Computed values

Q: What does DFT (PBEsol) give for Nb diffusion along the Σ17 (530)[001] symmetric tilt grain boundary in bcc Mo (remark: the same calculation in r2SCAN missed its lab check)?
A: The segregation energy referenced to the solute's lowest-energy site in bulk Mo (negative values favor segregation) is -0.17 eV.